DFT results

| crystal | space group | theory | result |
|---|---|---|---|
| Er5Ru19P12 | P-62m, hexagonal | r²SCAN | Er 5d orbital occupancy per atom 2.1; occupied Er 5d band centre relative to EF -2.92 eV; Ru 4d orbital occupancy per atom 7.4; occupied Ru 4d band centre relative to EF -2.67 eV; P 3p orbital occupancy per atom 3.3; occupied P 3p band centre relative to EF -5.16 eV |
| LiAcNpO5 | C2/c | r2SCAN+U | total magnetic moment per atom 0.00 μ_B/atom |
| SmNbO4 | C2/c, monoclinic | r²SCAN | E(VB) − E(VB−1) 0.10 eV |
| VCoNi | Cmcm, orthorhombic | r²SCAN | V 3d orbital occupancy per atom 4.0; occupied V 3d band centre relative to EF -2.50 eV; Co 3d orbital occupancy per atom 7.7; occupied Co 3d band centre relative to EF -2.78 eV; Ni 3d orbital occupancy per atom 8.8; occupied Ni 3d band centre relative to EF -2.35 eV |
| Zr2NbGa | P4/mmm | r²SCAN | E_form -0.29 eV atom⁻¹ |
| W3MnB4 | Pmm2, orthorhombic | r²SCAN | NN B–B separation 1.84 angstrom; nearest-neighbour Mn–B distance 2.22 angstrom; nearest-neighbour W–B distance 2.29 angstrom |
| SrGa2Ge2O8 | P21/c | r²SCAN | stiffness coefficient c11 121 GPa; stiffness coefficient c12 51.4 GPa; stiffness coefficient c13 60.8 GPa; stiffness coefficient c22 119 GPa; stiffness coefficient c23 49.9 GPa; stiffness coefficient c33 81.9 GPa |
| Li2GeSeS2 | Cmc2_1, orthorhombic | r2SCAN shifted to the HSE06 gap | refractive index for 589 nm light polarised parallel to the a-axis 2.25; index of refraction along b at a wavelength of 589 nm 2.27; nc(589 nm) 2.36 |
| RbIn(CO3)2 | R-3, rhombohedral | r2SCAN shifted to the HSE06 gap | direct absorption edge (α = 1 μm⁻¹) 6.06 eV; computed absorption onset energy minus bandgap 0.72 eV; direct absorption edge (α = 10 μm⁻¹) 6.49 eV; direct absorption coefficient at 589 nm 0.00 per μm; theoretical maximum power conversion efficiency of a 0.5 μm thick solar cell from direct absorption 0.0 % |
| Tb2O2(CO3) | Cmcm, orthorhombic | r²SCAN | E(VB) − E(VB−1) 0.08 eV |
| YCu4Ge2 | P4_2/mnm, tetragonal | r²SCAN | imaginary part of the dielectric constant due to interband transitions at 0.5 eV 65; imaginary part of the dielectric constant due to interband transitions at 0.75 eV 50; imaginary part of the dielectric constant due to interband transitions at 1 eV 35; imaginary part of the dielectric constant due to interband transitions at 1.25 eV 30; imaginary part of the dielectric constant due to interband transitions at 1.5 eV 23; imaginary part of the dielectric constant due to interband transitions at 2 eV 16 |
| Bi2MgTe4 | R-3m, rhombohedral | r2SCAN+rVV10 | E(VB) − E(VB−1) 0.52 eV |